[r2SCAN + SOC] NaMnBrCl2 (space group Cmcm): manganese orbital moment m_orb for S ∥ a = 0.009 Bohr magnetons, μ_orb of Mn (spins ∥ b) = 0.009 Bohr magnetons
[r2SCAN + SOC] chromium nickel germanide CrNi14Ge (space group P4/mmm): orbital moment of Cr for c-axis magnetisation = 0.003 Bohr magnetons, chromium orbital moment m_orb for S ∥ a = 0.007 Bohr magnetons
[r2SCAN + SOC] Fr2TlFeO4 (space group I-4): orbital moment of Fe for c-axis magnetisation = 0.010 Bohr magnetons, iron orbital moment m_orb for S ∥ a = 0.013 Bohr magnetons
[r2SCAN + SOC] NbV2Se4 (space group C2/m): orbital moment per Nb atom for M ∥ [1 −0.92 0.71] = -0.050 Bohr magnetons, orbital moment per V atom for M ∥ [1 −0.92 0.71] = -0.022 Bohr magnetons, orbital moment per Nb atom for M ∥ [0.07 0.18 1] = -0.035 Bohr magnetons, orbital moment per V atom for M ∥ [0.07 0.18 1] = -0.011 Bohr magnetons
[r2SCAN + SOC] RbMn(SO4)2 (space group C2/m): orbital moment per Mn atom for M ∥ [1 −0.03 0.33] = -0.026 Bohr magnetons, orbital moment per Mn atom for M ∥ [−0.26 0.18 1] = -0.004 Bohr magnetons
[r2SCAN + SOC] copper manganese aluminum selenide Cu2MnAlSe4 (space group I-4): orbital moment of Mn for c-axis magnetisation = 0.015 Bohr magnetons, manganese orbital moment m_orb for S ∥ a = 0.017 Bohr magnetons
[r2SCAN + SOC] Sc2Mn2Co15 intermetallic (space group R-3m): orbital moment of Sc for c-axis magnetisation = -0.019 Bohr magnetons, orbital moment of Mn for c-axis magnetisation = 0.017 Bohr magnetons, scandium orbital moment m_orb for S ∥ a = -0.020 Bohr magnetons, manganese orbital moment m_orb for S ∥ a = 0.011 Bohr magnetons
[r2SCAN + SOC] Fe2CoRh intermetallic (space group P4/mmm): orbital moment of Fe for c-axis magnetisation = 0.064 Bohr magnetons, orbital moment of Co for c-axis magnetisation = 0.067 Bohr magnetons, orbital moment of Rh for c-axis magnetisation = 0.062 Bohr magnetons, iron orbital moment m_orb for S ∥ a = 0.063 Bohr magnetons, rhodium orbital moment m_orb for S ∥ a = 0.061 Bohr magnetons
[r2SCAN + SOC] Ni6RhZn2 intermetallic (space group C2/m): Rh orbital moment for magnetization along [304] = 0.048 Bohr magnetons, μ_orb of Rh (spins ∥ b) = 0.041 Bohr magnetons
[r2SCAN + SOC] CoPt6Cu intermetallic (space group P4/mmm): cobalt orbital moment m_orb for S ∥ a = 0.043 Bohr magnetons, orbital moment of Co for c-axis magnetisation = 0.029 Bohr magnetons
[r2SCAN + SOC] Co4Ni7Ir intermetallic (space group P-1): orbital moment per Ir atom for M ∥ [1 −0.64 0.98] = 0.103 Bohr magnetons, orbital moment per Ir atom for M ∥ [1 0.67 −0.43] = 0.103 Bohr magnetons
[r2SCAN + SOC] strontium europium chloride Sr3EuCl8 (space group I4/mmm): orbital moment of Eu for c-axis magnetisation = 0.005 Bohr magnetons, europium orbital moment m_orb for S ∥ a = 0.005 Bohr magnetons
[r2SCAN + SOC] W2FeIr9 intermetallic (space group P4/mmm): iron orbital moment m_orb for S ∥ a = 0.078 Bohr magnetons, orbital moment of Fe for c-axis magnetisation = 0.095 Bohr magnetons
[r2SCAN + SOC] iron nickel gallium nitride FeNi2GaN (space group P4/mmm): orbital moment of Fe for c-axis magnetisation = 0.043 Bohr magnetons, orbital moment of Ga for c-axis magnetisation = -0.003 Bohr magnetons, iron orbital moment m_orb for S ∥ a = 0.011 Bohr magnetons
[r2SCAN + SOC] chromium manganese gold nitride Cr2MnAuN (space group Pmm2): orbital moment of Mn for c-axis magnetisation = 0.006 Bohr magnetons, μ_orb of Mn (spins ∥ b) = -0.004 Bohr magnetons
[r2SCAN + SOC] Hf3VZn8 intermetallic (space group R3m): orbital moment of V for c-axis magnetisation = -0.074 Bohr magnetons
[r2SCAN + SOC] Li4MnSbO6 (space group C2): orbital moment per Mn atom for M ∥ [0.93 0.30 1] = -0.015 Bohr magnetons, orbital moment per Mn atom for M ∥ [−0.66 1 −0.75] = -0.015 Bohr magnetons
[r2SCAN + SOC] Y2FeNi intermetallic (space group Amm2): orbital moment of Fe for c-axis magnetisation = 0.051 Bohr magnetons, μ_orb of Fe (spins ∥ b) = 0.046 Bohr magnetons
[r2SCAN + SOC] calcium manganese platinum germanide Ca2MnPt3Ge4 (space group P-4m2): orbital moment of Mn for c-axis magnetisation = 0.010 Bohr magnetons, manganese orbital moment m_orb for S ∥ a = 0.012 Bohr magnetons
[r2SCAN + SOC] FeRhF6 (space group R-3): orbital moment of Fe for c-axis magnetisation = 0.022 Bohr magnetons, iron orbital moment m_orb for S ∥ a = 0.022 Bohr magnetons
[r2SCAN + SOC] Li2MnF5 (space group C2/c): orbital moment per Mn atom for M ∥ [0 1 −0.01] = -0.007 Bohr magnetons
[r2SCAN + SOC] strontium manganese indium chloride SrMnInCl5 (space group C2/c): orbital moment per Mn atom for M ∥ [1 0 −0.14] = 0.005 Bohr magnetons, μ_orb of Mn (spins ∥ b) = 0.004 Bohr magnetons
[r2SCAN + SOC] Co3Ni3Pt (space group P63/m): orbital moment of Pt for c-axis magnetisation = 0.096 Bohr magnetons, cobalt orbital moment m_orb for S ∥ a = 0.073 Bohr magnetons, platinum orbital moment m_orb for S ∥ a = 0.098 Bohr magnetons
[r2SCAN + SOC] magnesium niobium vanadium oxide Mg2NbVO6 (space group R3): orbital moment per V atom for M ∥ [−0.18 −0.02 1] = -0.029 Bohr magnetons, orbital moment per V atom for M ∥ [0.19 1 0] = -0.037 Bohr magnetons
[r2SCAN + SOC] yttrium cobalt silicide YCo4Si (space group P-6m2): orbital moment of Y for c-axis magnetisation = -0.021 Bohr magnetons, yttrium orbital moment m_orb for S ∥ a = -0.017 Bohr magnetons
[r2SCAN + SOC] Ti4CoCu intermetallic (space group P4/mmm): cobalt orbital moment m_orb for S ∥ a = 0.040 Bohr magnetons
[r2SCAN + SOC] La2CrAl3 (space group P63/mmc): orbital moment of La for c-axis magnetisation = -0.009 Bohr magnetons
[r2SCAN + SOC] Mn2FePt5 (space group Cmmm): orbital moment of Mn for c-axis magnetisation = 0.024 Bohr magnetons, orbital moment of Fe for c-axis magnetisation = 0.074 Bohr magnetons, μ_orb of Mn (spins ∥ b) = 0.021 Bohr magnetons, μ_orb of Fe (spins ∥ b) = 0.070 Bohr magnetons
[r2SCAN + SOC] MnNi2Au intermetallic (space group I4/mmm): orbital moment of Mn for c-axis magnetisation = 0.001 Bohr magnetons, orbital moment of Ni for c-axis magnetisation = 0.038 Bohr magnetons, manganese orbital moment m_orb for S ∥ a = 0.016 Bohr magnetons, nickel orbital moment m_orb for S ∥ a = 0.022 Bohr magnetons
[r2SCAN + SOC] TiVMn2 intermetallic (space group P4/mmm): orbital moment of Mn for c-axis magnetisation = 0.010 Bohr magnetons, titanium orbital moment m_orb for S ∥ a = -0.014 Bohr magnetons, manganese orbital moment m_orb for S ∥ a = 0.010 Bohr magnetons
[r2SCAN + SOC] FeNi2ZnN (space group P4/mmm): orbital moment of Fe for c-axis magnetisation = 0.066 Bohr magnetons, iron orbital moment m_orb for S ∥ a = 0.020 Bohr magnetons
[r2SCAN + SOC] sodium iron iodide NaFeI4 (space group I-4): orbital moment of I for c-axis magnetisation = 0.033 Bohr magnetons, iodine orbital moment m_orb for S ∥ a = 0.033 Bohr magnetons